According to DFT (LDA), monoclinic Re4STe7 in Cm has a density of states within about 0.4 eV of the Fermi level of 0.345 states/eV per atom.
According to DFT-PBE, TiIr3O8 in C2/m (+2.4% uniaxial strain along [010]) has a density of states within about 0.4 eV of the Fermi level of 0.431 states/eV per atom, an energy relative to the unstrained cell of 6.947 meV/atom and a uniaxial stress, positive in tension of 8.573 GPa.
According to DFT-PBEsol, monoclinic ZrTiNb4N6 in C2 (+1.6% biaxial strain in the (001) plane, other dimensions held) has a density of states within about 0.4 eV of the Fermi level of 0.424 states/eV per atom, an energy relative to the unstrained cell of 11.14 meV/atom and a mean in-plane stress, positive in tension of 10.39 GPa.
At the DFT-PBEsol level, Ti3C2Al MAX phase shows a density of states within about 0.4 eV of the Fermi level of 0.321 states/eV per atom.
At the DFT-PBEsol level, FeNiBi2 in Cmmm (-1.2% uniaxial strain along [100]) shows a density of states within about 0.4 eV of the Fermi level of 0.821 states/eV per atom, a spin polarisation near the Fermi level of -29.38 %, a largest spin moment on one atom of 2.395 μB, an energy relative to the unstrained cell of 0.912 meV/atom and a uniaxial stress, positive in tension of -1.182 GPa.
According to DFT-r2SCAN, tetragonal LiAuSb in P4/nmm has a density of states within about 0.4 eV of the Fermi level of 0.461 states/eV per atom and an energy relative to the F-43m order of 122.9 meV/atom.
According to DFT (LDA), Sn4S4Se3Te in Pm (on the lattice of W4S4Se3Te) has a density of states within about 0.4 eV of the Fermi level of 0.456 states/eV per atom.
According to SCAN, Si8C3Ge5 in Pm (at 8 GPa) has a density of states within about 0.4 eV of the Fermi level of 0.119 states/eV per atom.
At the DFT-PBE level, trigonal Pt5S7Se3 in P3m1 (P3m1 order with 30% unlike pairs) shows a density of states within about 0.4 eV of the Fermi level of 0.161 states/eV per atom.
At the rSCAN level, TiV3O8 in P2/m (-0.5% biaxial strain in the (001) plane) shows a density of states within about 0.4 eV of the Fermi level of 0.395 states/eV per atom, a spin polarisation near the Fermi level of 99.46 % and a largest spin moment on one atom of 1.308 μB.
According to DFT-PBEsol, tetragonal La3Ti2AlO9 in P4/mmm (+2% biaxial strain in the (100) plane, other dimensions held) has a density of states within about 0.4 eV of the Fermi level of 0.355 states/eV per atom, an energy relative to the unstrained cell of 13.09 meV/atom and a mean in-plane stress, positive in tension of 8.588 GPa.
According to DFT-PBE, FeNi2 in Fmmm has a density of states within about 0.4 eV of the Fermi level of 1.002 states/eV per atom, a spin polarisation near the Fermi level of -51.55 % and a largest spin moment on one atom of 2.655 μB.
According to DFT-PBE, RbTeSeO6 in Imma has a density of states within about 0.4 eV of the Fermi level of 0.093 states/eV per atom.
At the DFT-r2SCAN level, orthorhombic V2WMoS8 in Pmm2 (+1.6% biaxial strain in the (010) plane) shows a density of states within about 0.4 eV of the Fermi level of 0.429 states/eV per atom.
At the DFT-PBEsol level, monoclinic WMoS4 in Pm shows a density of states within about 0.4 eV of the Fermi level of 0.312 states/eV per atom.
According to LAK, Ti6CN5 in C2/m (+2.25% biaxial strain in the (100) plane, other dimensions held) has a density of states within about 0.4 eV of the Fermi level of 0.366 states/eV per atom.